At the rev-vdW-DF2 level, 6-atom Pd cluster on α-SiO$_{2}$(101) (cristobalite) with a surface F density of 4.9 nm⁻² (lowest-energy structure found, unreacted with the surface) (remark: the same calculation in r2SCAN+rVV10 missed its lab check; includes a change of depth between the clusters) shows an energy to split into adsorbed clusters of 4 and 2 atoms of 3.12 eV.